First-principles data

Formula, Case, Method, Remark, Result
a-Ga-Zn-O (Ga:Zn = 2:1) containing an F_i defect, "at a site where it rests at charge -1 as a fluoride ion, with F bonded to Zn at 2.04 Å, Zn at 2.09 Å, Zn at 2.27 Å, Zn at 2.39 Å, Fermi level at the conduction band minimum, against ½F2", r²SCAN, a learned potential made the glass; not checked against measurements; one site in one model, formation energy in charge state -1 -3.74 eV
cyclo[C(CH3)(SiCl)CHCHCHCH] adsorbed on Sc/Si-terminated ScSi(010) (axes c < a < b), -, r2SCAN+rVV10//rev-vdW-DF2, "the same calculation in rev-vdW-DF2 missed its lab check; some starts fell apart, so it may be short-lived", "formation energy with CH4(g), SiH4(g), HCl(g) and H2(g) as reference species 6.15 eV"
adsorbed SiH2 on Si-terminated CoSi2(111), -, optB88-vdW//rev-vdW-DF2, the same calculation in rev-vdW-DF2 missed its lab check, formation energy w.r.t. SiH4(g) + H2(g) -0.68 eV
SiBrCl2 on the Si-terminated C49-TiSi2(021) surface (a < c < b), -, rev-vdW-DF2, "this method missed its lab check; some starts fell apart, so it may be short-lived", "formation energy with HCl(g), SiH4(g), HBr(g) and H2(g) as reference species -3.22 eV"
CH2CHCC adsorbed on Mo(110), -, optB88-vdW//rev-vdW-DF2, the same calculation in rev-vdW-DF2 missed its lab check, formation energy w.r.t. CH4(g) + H2(g) 2.84 eV
SiCl2N(C(CH3)(NCH3))(CH3) adsorbed on Si-terminated IrSi(011) (axes b < a < c), -, RPBE//rev-vdW-DF2, "the same calculation in rev-vdW-DF2 missed its lab check; some starts fell apart, so it may be short-lived", "formation energy relative to CH4(g), NH3(g), SiH4(g), HCl(g) and H2(g) 2.43 eV"
Ni(CH3CH(CH3)NCHCHNC(CH3)CH3)(iPr-dad) adsorbed on Ni/Si-terminated NiSi(111) precovered with 13.0 Si per nm², "1.54 nm² cell, iPr-dad: 1,4-diisopropyl-1,4-diazabutadiene", optB88-vdW//rev-vdW-DF2, the same calculation in rev-vdW-DF2 missed its lab check on clean surfaces; the surface itself rearranges; the search may have missed a lower arrangement of the layer, "ΔE_form (ref. Ni(s), CH4(g), NH3(g), H2(g)) 12.70 eV; change in adsorption energy relative to the clean surface (positive = weaker binding) 1.21 eV"
adsorbed Si(CH3)(OC(CH3)(CHC(CH3)(O))) on nickel (111), -, rev-vdW-DF2, this method missed its lab check, "formation energy with CH4(g), SiH4(g), H2O(g) and H2(g) as reference species 2.70 eV"
Hf(HCl)(NH2)Cl2 adsorbed on Hf/N-terminated HfN(100), -, r2SCAN+rVV10//rev-vdW-DF2, the same calculation in rev-vdW-DF2 missed its lab check; the program warned about an electronic state, "ΔE_form (ref. Hf(s), HCl(g), NH3(g), H2(g)) -7.00 eV"
interstitial O in amorphous In-Ga-Zn oxide (In:Ga:Zn = 1:4:1), "at a site where it rests at charge 0 as a peroxide ion, with O bonded to Ga at 2.06 Å, In at 2.26 Å, Zn at 2.29 Å, and O bonded to Ga at 1.97 Å, In at 2.17 Å, Fermi level at the conduction band minimum, against ½O2", r²SCAN, "a learned potential made the glass; not checked against measurements, and a related check on crystals missed; a single hole may be bound too weakly; one site in one model", formation energy in charge state -1 0.39 eV
CCH2CH2CCCH2CHC/Ir(111), -, rev-vdW-DF2, this method missed its lab check, formation energy w.r.t. CH4(g) + H2(g) 6.17 eV
nitrogen substituting for oxygen in amorphous indium gallium oxide with In:Ga = 3:1, "at an O site originally bonded to Ga at 1.81 Å, Ga at 1.99 Å, In at 2.10 Å, Fermi level at the conduction band minimum, against ½N2 and ½O2", HSE06 (relaxed in HSE06), "a learned potential made the glass; not checked against measurements, and a related check on crystals missed; one site in one model", formation energy in charge state +1 4.65 eV; formation energy in charge state 0 4.65 eV
vacant O site near the boundary between non-crystalline HfO2 and non-crystalline InGaZnO4, "5.2 Å into the amorphous InGaZnO4 from interface 2, at a site bonded to 1 Ga + 2 In, Fermi level at the VBM of amorphous InGaZnO4, against O2 molecules", HSE06, one site in one model; not checked against measurements, defect formation energy in charge state 0 3.36 eV
single F-for-O substitution in an amorphous oxide with cation composition In:Ga:Zn = 3:2:1, "at an O site originally bonded to In at 2.08 Å, In at 2.13 Å, In at 2.27 Å, Fermi level at the conduction band minimum, against ½F2 and ½O2", r²SCAN, a learned potential made the glass; not checked against measurements; one site in one model, formation energy in charge state +1 -1.46 eV
CH2N adsorbed at the (011) face of PtSi with Si termination (axis convention b < a < c), -, RPBE//rev-vdW-DF2, the same calculation in rev-vdW-DF2 missed its lab check, "energy of formation from CH4(g), NH3(g) and H2(g) 1.72 eV"
CCN/RhAl(110) with mixed Al/Rh termination, -, optB88-vdW//rev-vdW-DF2, the same calculation in rev-vdW-DF2 missed its lab check, "energy of formation from CH4(g), NH3(g) and H2(g) 4.60 eV"
nitrogen substituting for oxygen in amorphous indium gallium oxide with In:Ga = 1:1, "at an O site originally bonded to Ga at 2.02 Å, In at 2.09 Å, In at 2.17 Å, In at 2.33 Å, Fermi level at the conduction band minimum, against ½N2 and ½O2", HISS, "a learned potential made the glass; not checked against measurements, and a related check on crystals missed; one site in one model", formation energy in charge state +1 6.65 eV; formation energy in charge state -1 2.82 eV
CH3C(N)N adsorbed on Cu(111), -, optB88-vdW//rev-vdW-DF2, the same calculation in rev-vdW-DF2 missed its lab check, "energy of formation from CH4(g), NH3(g) and H2(g) 4.05 eV"
Al(CH3)Cl adsorbed on Al-terminated Al3Ti(110), -, rev-vdW-DF2, this method missed its lab check, "ΔE_form (ref. Al(s), CH4(g), HCl(g), H2(g)) -1.67 eV"
interstitial H near the interface of SiO2 with the ±c faces of 4H-SiC, "1.5 Å into the amorphous SiO2 from interface 2, the C face, (000-1), of 4H-SiC against SiO2, bonded to 2 O at charge +1, bonded to 1 O at charge -1, Fermi level at the VBM of 4H-SiC, against H2 molecules", r²SCAN, "one site in one model; includes a wider rearrangement of the stack; the H stays a proton, with its electrons on the stack's own atoms; not converged with the cell's size; its depth differs with its charge; not checked against measurements", defect formation energy in charge state -1 1.94 eV
Ru(CH3NC(CH3)NCH2) adsorbed on Ru(0001), -, optB88-vdW//rev-vdW-DF2, the same calculation in rev-vdW-DF2 missed its lab check, "ΔE_form (ref. Ru(s), CH4(g), NH3(g), H2(g)) 4.21 eV"
adsorbed PH on Si-terminated Mo5Si3(110), -, RPBE//rev-vdW-DF2, "the same calculation in rev-vdW-DF2 missed its lab check; some starts fell apart, so it may be short-lived", formation energy w.r.t. PH3(g) + H2(g) -0.73 eV
"interstitial H near the Si0.5Ge0.5/Si(001) heterointerface, Si0.5Ge0.5 coherent with the Si substrate", "1.4 Å into the Si0.5Ge0.5 from interface 1, bonded to 1 Ge + 1 Si at charge +1, bonded to 1 Si at charge -1, Fermi level at the VBM of Si0.5Ge0.5, against H2 molecules", HSE06, one site in one model; its depth differs with its charge; not checked against measurements, defect formation energy in charge state +1 1.36 eV
COH(ads) on the mixed Mo–Si termination of tetragonal MoSi2(110), -, RPBE//rev-vdW-DF2, the same calculation in rev-vdW-DF2 missed its lab check, "energy of formation from CH4(g), H2O(g) and H2(g) 1.86 eV"
single F-for-O substitution in an amorphous oxide with cation composition In:Ga:Zn = 1:1:2, "mean over sites, Fermi level at the conduction band minimum, against ½F2 and ½O2", HSE06, "a learned potential made the glass; not checked against measurements; some of its traps are shallow in r2SCAN, and may ionise in a larger cell", formation energy in charge state -1 0.46 eV
adsorbed SiH3SiH on Si-terminated Mo3Si(110), -, rev-vdW-DF2, this method missed its lab check; an adsorbate has partly split, formation energy w.r.t. SiH4(g) + H2(g) -1.75 eV
V_O filled by one H in amorphous InGaZnO4 (cooling rate = 3 K/ps), "mean over sites, Fermi level at the conduction band minimum, against ½O2 and ½H2", r²SCAN, a learned potential made the glass; not checked against measurements, formation energy in charge state +1 3.08 eV
Co(tmeda) adsorbed on Co/Si-terminated CoSi(100), tmeda: tetramethylethylenediamine, r2SCAN+rVV10//rev-vdW-DF2, the same calculation in rev-vdW-DF2 missed its lab check; the slab's lower magnetic state isn't used, "ΔE_form (ref. Co(s), CH4(g), NH3(g), H2(g)) 5.20 eV"
"tetragonal WSi2(112) slab, Si-terminated, with adsorbed atomic N", -, r2SCAN+rVV10//rev-vdW-DF2, the same calculation in rev-vdW-DF2 missed its lab check, formation energy w.r.t. NH3(g) + H2(g) -0.04 eV
Ni(CH3CH(CH3)NC(CH2)NCH(CH3)CH3)(iPr-amd) adsorbed on Si-terminated NiSi2(111), "iPr-amd: N,N'-diisopropylacetamidinate", RPBE//rev-vdW-DF2, the same calculation in rev-vdW-DF2 missed its lab check, "ΔE_form (ref. Ni(s), CH4(g), NH3(g), H2(g)) 18.64 eV"
PH* on Al-terminated θ-CuAl2(001), -, RPBE//rev-vdW-DF2, the same calculation in rev-vdW-DF2 missed its lab check, formation energy w.r.t. PH3(g) + H2(g) -0.92 eV
interstitial hydrogen close to the interface between pseudomorphic Al0.25Ga0.75N and GaN(0001), "2.5 Å into the Al0.25Ga0.75N from interface 1, the Ga face, (0001), of GaN against Al0.25Ga0.75N, bonded to 1 N at charge +1, bonded to 3 Ga at charge -1, Fermi level at the VBM of GaN, against H2 molecules", HISS, one site in one model; not checked against measurements, defect formation energy in charge state +1 -1.04 eV; defect formation energy in charge state 0 3.11 eV; defect formation energy in charge state -1 5.44 eV